DFT results

Calculations on monoclinic Ag3 La3 Zn1 in C2/m, no. 12 with r²SCAN yield a volume of 26.7 Å³/atom.
With r²SCAN, we obtain for Lu3BiSe2 in P-3m1 a volume of 24.5 Å³/atom.
With r2SCAN+U, we obtain for monoclinic Ag1 Co2 F9 K3 in C2/m, no. 12 a volume of 14.3 Å³/atom.
With r2SCAN+rVV10, we obtain for rhombohedral Dy3 Na4 Sc1 Te8 in R3̄m, no. 166 a volume of 30.3 Å³/atom.
With r2SCAN+rVV10, we obtain for C13H19BO3 in P-1 a volume of 8.3 Å³/atom.
With r2SCAN+rVV10, we obtain for triclinic C₁₂H₂₀N₄O₁₂P₄ in P1̄, no. 2 a volume of 9.5 Å³/atom.
With r²SCAN, we obtain for Sc2PdGa2 in C2/m a volume of 18.6 Å³/atom.
With r2SCAN+rVV10, we obtain for orthorhombic Fr1 Lu1 Te3 Zn1 in Cmcm, no. 63 a volume of 35.5 Å³/atom.